DFT results

[r2SCAN] Mo [Im-3m], Al-H pair (Al on Mo's site and interstitial H), 108-site supercell, 1.81 Å apart, sharing 2 host neighbours, H beside 3 Mo: shortest hydrogen-molybdenum distance = 1.84 Å